pristine (111) facet of Ag, ordered monolayer of the amine C18H39N (R-NH2 → RNH2*, R = octadecyl), coverage 5.56 molecules nm⁻², 2 per surface cell; optB88-vdW on rev-vdW-DF2 geometries (remark: not checked against measurements; not every molecule is bonded to the surface); reaction energy per molecule relative to the uncoated surface and gas-phase molecules (negative = favorable): -2.65 eV
adsorbed Al5 cluster on the basal plane of monolayer 1T-HfS2, lowest-energy isomer identified, without surface reaction; rev-vdW-DF2 (remark: the same calculation in r2SCAN+rVV10 missed its lab check); Eb/n relative to isolated adatoms (positive = attractive): -0.13 eV; adatom detachment energy (one atom, final state an isolated adatom): -0.36 eV; energy per atom relative to the bulk metal: 0.94 eV; per-atom atomization energy of the supported cluster, to free atoms and the bare surface: 2.40 eV